CdPd5As (P4/mmm) by PBEsol+SOC => computed VBM–CBM gap 0.00 eV
ordered Cd0.6Zn0.4Se0.6S0.2Te0.2 (Cm) by optB88-vdW (remark: doubtful: it includes the strain energy of another functional's geometry) => mixing energy relative to Cd3Zn2Se4Te and Cd3Zn2S4Te in the Imm2 structure 0.039 meV/atom
Li3PSe4 (Pmn21) by PBEsol => conduction-band effective mass 0.63 m_0
WGe2 (I4/mmm), +1.5% uniaxial strain along [100], other dimensions held by r2SCAN => minimum optical phonon frequency ω_min at the Γ point (imaginary modes negative) 159.8 cm-1